DFT results

1. NO adsorbed on Ru(0001) precovered with 1.9 (MeCp) per nm², 1.59 nm² cell: RPBE//rev-vdW-DF2 (remark: the same calculation in rev-vdW-DF2 missed its lab check on clean surfaces; the clean surface's cell may differ in width) change in adsorption energy from the clean surface (positive if weaker) -0.05 eV